{"compound": "CdSb2F8", "space_group": "C2/m, monoclinic", "method": "r²SCAN + spin-orbit coupling", "VB spin splitting [meV]": 0.00, "spin-splitting coefficient αVB [eV Å]": 0.00, "SOC-induced conduction-band spin splitting [meV]": 0.00, "conduction-band spin-splitting coefficient α [eV Å]": 0.00}
{"compound": "Ag3BiF6", "space_group": "P2_1/c, monoclinic", "method": "r²SCAN + spin-orbit coupling", "VB spin splitting [meV]": 0.00, "spin-splitting coefficient αVB [eV Å]": 0.00, "SOC-induced conduction-band spin splitting [meV]": 0.00, "conduction-band spin-splitting coefficient α [eV Å]": 0.00}
{"compound": "C19H17NO3", "space_group": "P-1", "method": "r²SCAN + spin-orbit coupling", "VB spin splitting [meV]": 0.00, "spin-splitting coefficient αVB [eV Å]": 0.00, "SOC-induced conduction-band spin splitting [meV]": 0.00, "conduction-band spin-splitting coefficient α [eV Å]": 0.00}
{"compound": "Hg2(H4TeO6)(H6TeO6)·2H2O", "space_group": "P-1, triclinic", "method": "r²SCAN + spin-orbit coupling", "VB spin splitting [meV]": 0.00, "spin-splitting coefficient αVB [eV Å]": 0.00, "SOC-induced conduction-band spin splitting [meV]": 0.00, "conduction-band spin-splitting coefficient α [eV Å]": 0.00}
{"compound": "AgF3", "space_group": "P6_122, hexagonal", "method": "r²SCAN + spin-orbit coupling", "VB spin splitting [meV]": 7, "spin-splitting coefficient αVB [eV Å]": 0.20, "SOC-induced conduction-band spin splitting [meV]": 0.00, "conduction-band spin-splitting coefficient α [eV Å]": 0.09}
{"compound": "RbInI3", "space_group": "P-1, triclinic", "method": "r²SCAN + spin-orbit coupling", "VB spin splitting [meV]": 0.00, "spin-splitting coefficient αVB [eV Å]": 0.00, "SOC-induced conduction-band spin splitting [meV]": 0.00, "conduction-band spin-splitting coefficient α [eV Å]": 0.00}
{"compound": "Mg4Zn3Sb2O12", "space_group": "C2/c, monoclinic", "method": "r²SCAN + spin-orbit coupling", "VB spin splitting [meV]": 0.00, "spin-splitting coefficient αVB [eV Å]": 0.00, "SOC-induced conduction-band spin splitting [meV]": 0.00, "conduction-band spin-splitting coefficient α [eV Å]": 0.00}
{"compound": "KTlCl4", "space_group": "I4_1/a, tetragonal", "method": "r²SCAN + spin-orbit coupling", "VB spin splitting [meV]": 0.00, "spin-splitting coefficient αVB [eV Å]": 0.00, "SOC-induced conduction-band spin splitting [meV]": 0.00, "conduction-band spin-splitting coefficient α [eV Å]": 0.00}
{"compound": "Sr2CaO3", "space_group": "Fddd, orthorhombic", "method": "r²SCAN + spin-orbit coupling", "VB spin splitting [meV]": 0.00, "spin-splitting coefficient αVB [eV Å]": 0.00, "SOC-induced conduction-band spin splitting [meV]": 0.00, "conduction-band spin-splitting coefficient α [eV Å]": 0.00}
{"compound": "K2NpTa3O12", "space_group": "R-3m, rhombohedral", "method": "r²SCAN + spin-orbit coupling", "VB spin splitting [meV]": 0.00, "spin-splitting coefficient αVB [eV Å]": 0.00, "SOC-induced conduction-band spin splitting [meV]": 0.00, "conduction-band spin-splitting coefficient α [eV Å]": 0.00}
{"compound": "KCaAsI6", "space_group": "P312, trigonal", "method": "r²SCAN + spin-orbit coupling", "VB spin splitting [meV]": 140, "SOC-induced conduction-band spin splitting [meV]": 81}
{"compound": "K2BaCdP2", "space_group": "Pmc2_1, orthorhombic", "method": "r²SCAN + spin-orbit coupling", "VB spin splitting [meV]": 5, "spin-splitting coefficient αVB [eV Å]": 0.19, "SOC-induced conduction-band spin splitting [meV]": 0.00, "conduction-band spin-splitting coefficient α [eV Å]": 0.07}
{"compound": "C9H7AgBF4N7", "space_group": "P2_1/m, monoclinic", "method": "r²SCAN + spin-orbit coupling", "VB spin splitting [meV]": 0.00, "spin-splitting coefficient αVB [eV Å]": 0.00, "SOC-induced conduction-band spin splitting [meV]": 0.00, "conduction-band spin-splitting coefficient α [eV Å]": 0.00}
{"compound": "ScNbO4", "space_group": "C2/c, monoclinic", "method": "r²SCAN + spin-orbit coupling", "VB spin splitting [meV]": 0.00, "spin-splitting coefficient αVB [eV Å]": 0.00, "SOC-induced conduction-band spin splitting [meV]": 0.00, "conduction-band spin-splitting coefficient α [eV Å]": 0.00}
{"compound": "Sr2Hf7O16", "space_group": "R-3, rhombohedral", "method": "r²SCAN + spin-orbit coupling", "VB spin splitting [meV]": 0.00, "spin-splitting coefficient αVB [eV Å]": 0.00, "SOC-induced conduction-band spin splitting [meV]": 0.00, "conduction-band spin-splitting coefficient α [eV Å]": 0.00}
{"compound": "Ba2Ta2S7", "space_group": "C2/m, monoclinic", "method": "r²SCAN + spin-orbit coupling", "VB spin splitting [meV]": 0.00, "spin-splitting coefficient αVB [eV Å]": 0.00, "SOC-induced conduction-band spin splitting [meV]": 0.00, "conduction-band spin-splitting coefficient α [eV Å]": 0.00}
{"compound": "Li2Ti2CoIrSi2", "space_group": "P-4m2, tetragonal", "method": "r²SCAN + spin-orbit coupling", "VB spin splitting [meV]": 5, "spin-splitting coefficient αVB [eV Å]": 0.11, "SOC-induced conduction-band spin splitting [meV]": 1, "conduction-band spin-splitting coefficient α [eV Å]": 0.06}
{"compound": "Y3NTe3", "space_group": "P2_1/c, monoclinic", "method": "r²SCAN + spin-orbit coupling", "VB spin splitting [meV]": 0.00, "spin-splitting coefficient αVB [eV Å]": 0.00, "SOC-induced conduction-band spin splitting [meV]": 0.00, "conduction-band spin-splitting coefficient α [eV Å]": 0.00}
{"compound": "Ag4TiSe4", "space_group": "I-42m, tetragonal", "method": "r²SCAN + spin-orbit coupling", "VB spin splitting [meV]": 26, "spin-splitting coefficient αVB [eV Å]": 0.44, "SOC-induced conduction-band spin splitting [meV]": 1}
{"compound": "LaMgCuP2", "space_group": "P3m1, trigonal", "method": "r²SCAN + spin-orbit coupling", "VB spin splitting [meV]": 0.00, "SOC-induced conduction-band spin splitting [meV]": 0.00}
{"compound": "Sr3CdPtO6", "space_group": "R-3c, rhombohedral", "method": "r²SCAN + spin-orbit coupling", "VB spin splitting [meV]": 0.00, "spin-splitting coefficient αVB [eV Å]": 0.00, "SOC-induced conduction-band spin splitting [meV]": 0.00, "conduction-band spin-splitting coefficient α [eV Å]": 0.00}
{"compound": "NaLi2ScBr6", "space_group": "C2", "method": "r²SCAN + spin-orbit coupling", "VB spin splitting [meV]": 0.00, "spin-splitting coefficient αVB [eV Å]": 0.05, "SOC-induced conduction-band spin splitting [meV]": 0.00}
{"compound": "Pd(SO4)2", "space_group": "C2/m, monoclinic", "method": "r²SCAN + spin-orbit coupling", "VB spin splitting [meV]": 0.00, "spin-splitting coefficient αVB [eV Å]": 0.00, "SOC-induced conduction-band spin splitting [meV]": 0.00, "conduction-band spin-splitting coefficient α [eV Å]": 0.00}
{"compound": "Sr3ZrSi2O9", "space_group": "P2_1/c, monoclinic", "method": "r²SCAN + spin-orbit coupling", "VB spin splitting [meV]": 0.00, "spin-splitting coefficient αVB [eV Å]": 0.00, "SOC-induced conduction-band spin splitting [meV]": 0.00, "conduction-band spin-splitting coefficient α [eV Å]": 0.00}
{"compound": "KTlSO4", "space_group": "P2_1/m, monoclinic", "method": "r²SCAN + spin-orbit coupling", "VB spin splitting [meV]": 0.00, "spin-splitting coefficient αVB [eV Å]": 0.00, "SOC-induced conduction-band spin splitting [meV]": 0.00, "conduction-band spin-splitting coefficient α [eV Å]": 0.00}
{"compound": "C12H8Cl2N2O2Os", "space_group": "Pc, monoclinic", "method": "r²SCAN + spin-orbit coupling", "VB spin splitting [meV]": 12, "spin-splitting coefficient αVB [eV Å]": 0.08, "SOC-induced conduction-band spin splitting [meV]": 0.00}
{"compound": "LiBa3SbO6", "space_group": "R-3c, rhombohedral", "method": "r²SCAN + spin-orbit coupling", "VB spin splitting [meV]": 0.00, "spin-splitting coefficient αVB [eV Å]": 0.00, "SOC-induced conduction-band spin splitting [meV]": 0.00, "conduction-band spin-splitting coefficient α [eV Å]": 0.00}
{"compound": "Rb3InBr6", "space_group": "P21/c", "method": "r²SCAN + spin-orbit coupling", "VB spin splitting [meV]": 0.00, "spin-splitting coefficient αVB [eV Å]": 0.00, "SOC-induced conduction-band spin splitting [meV]": 0.00, "conduction-band spin-splitting coefficient α [eV Å]": 0.00}
{"compound": "C19H15NOS2", "space_group": "P2_1, monoclinic", "method": "r²SCAN + spin-orbit coupling", "VB spin splitting [meV]": 0.00, "SOC-induced conduction-band spin splitting [meV]": 0.00}
{"compound": "Li3PaS4", "space_group": "P2/c, monoclinic", "method": "r²SCAN + spin-orbit coupling", "VB spin splitting [meV]": 0.00, "spin-splitting coefficient αVB [eV Å]": 0.00, "SOC-induced conduction-band spin splitting [meV]": 0.00, "conduction-band spin-splitting coefficient α [eV Å]": 0.00}
{"compound": "Na3(SeO4)F", "space_group": "P-43m, cubic", "method": "r²SCAN + spin-orbit coupling", "VB spin splitting [meV]": 0.00, "SOC-induced conduction-band spin splitting [meV]": 0.00}
{"compound": "C17H16ClNO2", "space_group": "P-1, triclinic", "method": "r²SCAN + spin-orbit coupling", "VB spin splitting [meV]": 0.00, "spin-splitting coefficient αVB [eV Å]": 0.00, "SOC-induced conduction-band spin splitting [meV]": 0.00, "conduction-band spin-splitting coefficient α [eV Å]": 0.00}